| Formula | Method | Result |
|---|---|---|
| BaSe(100) [Fm-3m]/SrSi6N8(100) [Imm2] stack | r2SCAN+rVV10 with HSE06 band edges | valence band offset Ev(BaSe) − Ev(SrSi6N8) 0.737 eV; conduction band offset Ec(BaSe) − Ec(SrSi6N8) -1.04 eV |
| PtO2/HfSeS bilayer | r2SCAN+rVV10 | adhesion energy 15.7 meV Å⁻²; interfacial distance 2.93 Å; interlayer dipole step 0.0649 eV |